First-principles data

binary-encounter-Bethe (BEB) theory on G0W0 levels//ωB97X-D3(BJ) gives gaseous Zr(NHtBu)(OMe)3 (name: (tert-butylamido)trimethoxozirconium) (remark: not checked against measurements) a total electron ionization cross section at 10 eV of 0.293 Å², a total electron ionization cross section at 12 eV of 1.57 Å², a total electron ionization cross section at 15 eV of 4.75 Å², a total electron ionization cross section at 20 eV of 12.3 Å², a total electron ionization cross section at 30 eV of 23.0 Å² and a total electron ionization cross section at 50 eV of 32.1 Å².
binary-encounter-Bethe (BEB) theory on Hartree-Fock orbitals with an ωB97M-V threshold gives gaseous Pt(MeCp)HMe2 (name: hydridodimethyl(methylcyclopentadienyl)platinum) (remark: not checked against measurements) a total electron ionization cross section at 10 eV of 0.847 Å², a total electron ionization cross section at 12 eV of 1.77 Å², a total electron ionization cross section at 15 eV of 4.00 Å², a total electron ionization cross section at 20 eV of 9.38 Å², a total electron ionization cross section at 30 eV of 17.4 Å² and a total electron ionization cross section at 50 eV of 24.0 Å².
binary-encounter-Bethe (BEB) theory on G0W0 levels//ωB97X-D3(BJ) predicts that gaseous Pd(OH)(hfac) (name: (hexafluoroacetylacetonato)(hydroxo)palladium) (remark: not checked against measurements) has a total electron ionization cross section at 10 eV of 0.0324 Å², a total electron ionization cross section at 12 eV of 0.528 Å², a total electron ionization cross section at 15 eV of 1.99 Å², a total electron ionization cross section at 20 eV of 5.81 Å², a total electron ionization cross section at 30 eV of 13.4 Å² and a total electron ionization cross section at 50 eV of 21.4 Å².
binary-encounter-Bethe (BEB) theory on G0W0 levels//ωB97X-D3(BJ) predicts that gaseous BMe3(NHMe2) (name: (dimethylamine)trimethylboron) (remark: not checked against measurements) has a total electron ionization cross section at 10 eV of 0.0687 Å², a total electron ionization cross section at 12 eV of 0.730 Å², a total electron ionization cross section at 15 eV of 2.89 Å², a total electron ionization cross section at 20 eV of 7.74 Å², a total electron ionization cross section at 30 eV of 14.8 Å² and a total electron ionization cross section at 50 eV of 20.3 Å².